α-quartz SiO2, O–O defect pair (O_i–O_i), charge +1, spin 1/2, about C2 symmetry, nucleus: O with 1 O at 1.16 Å, part of the defect and with the most spin, mean of 2 alike / r2SCAN on HSE06 geometries (remark: in a test radical the isotropic part was over 25% off the all-electron value) / isotropic ¹⁷O hyperfine constant A_iso: -52.9 MHz / b(¹⁷O) in A∥ = a + 2b: -88.2 MHz
baddeleyite-type HfO2, substitutional S impurity at the O site (S_O), charge +1, spin 1/2, on the O site with 3 Hf at a mean 2.08 Å, about C1 symmetry, nucleus: O with 3 Hf at 2.06 to 2.15 Å, 3.0 Å from the atom with the most spin / DD-PBE0 on HSE06 geometries (remark: this charge is never the stable one) / isotropic ¹⁷O hyperfine constant A_iso: -6.66 MHz / b(¹⁷O) in A∥ = a + 2b: -4.14 MHz / ¹⁷O CQ: 1.87 MHz / Voronoi spin population of the atom: 0.028 electrons
4H-SiC (P63mc), O on C's site next to interstitial F, 4H polytype, charge 0, spin 1/2, on the quasi-cubic site of C, about Cs symmetry, nucleus: O with 2 Si at 1.63 Å, part of the defect, 2.94 Å from the atom with the most spin / HSE06 / isotropic ¹⁷O hyperfine constant A_iso: -28.9 MHz / b(¹⁷O) in A∥ = a + 2b: -0.44 MHz / ¹⁷O CQ: -5.94 MHz / asymmetry parameter η: 0.06 / Voronoi spin population of the atom: 0.011 electrons / atomic s spin population ρs (PAW sphere): 0.003 electrons
α-Al2O3 (R-3c), N–H defect pair (N_O–H_i), charge -1, spin 1/2, about C1 symmetry, nucleus: O with 4 Al at 1.87 to 1.98 Å and 1 H at 2.04 Å, 2.04 Å from the atom with the most spin, mean of 2 alike / DD-PBE0 on HSE06 geometries (remark: this charge is never the stable one) / isotropic ¹⁷O hyperfine constant A_iso: -40.1 MHz / b(¹⁷O) in A∥ = a + 2b: -9.11 MHz / ¹⁷O CQ: 2.33 MHz / Voronoi spin population of the atom: 0.049 electrons